Simulation summary

When an In atom (bonded to 5 O and 1 H; to 6 O without the defect; 2.40 Å from the defect) at interstitial H (charge -1; as H on metal; nearest metals Ga at 1.7 Å, In at 2.0 Å, In at 2.4 Å, In at 3.2 Å and Ga at 3.4 Å) in low-density a-InGaZnO4 (ρ = 4.75 g/cm³) is calculated with LAK on r²SCAN geometries (remark: such values missed their lab check, which had only other elements; a learned potential made the glass; usually not the lowest form at this charge), the quadrupole coupling C_Q of ¹¹⁵In is 326 MHz. When an Ag-on-Si substitution in quartz (O2Si) (P3_221) (in its lowest form at each charge) is calculated with HSE06 (remark: depends on the cell's size; not checked against measurements), the change in formation energy at a hydrostatic volume change of -1.5% (charge -1, Fermi level at the valence band top) is 91 meV, the change in formation energy at a hydrostatic volume change of +1.5% (charge -1, Fermi level at the valence band top) is -80 meV, the change in formation energy at -2% biaxial strain in the (001) plane (charge -1, Fermi level at the valence band top) is 170 meV, the change in formation energy at +2% biaxial strain in the (001) plane (charge -1, Fermi level at the valence band top) is -97 meV, the change in formation energy at -1% strain under uniaxial stress along [100] in the most favourable orientation (charge -1, Fermi level at the valence band top) is 23 meV and the change in formation energy at +1% strain under uniaxial stress along [100] in the most favourable orientation (charge -1, Fermi level at the valence band top) is -63 meV.